DFT results

| formula | symmetry | case | functional | surface energy [J/m^2] |
|---|---|---|---|---|
| CsSrPd3Sb3 | Pmmm | (001) surface | r2SCAN+rVV10 | 0.39 |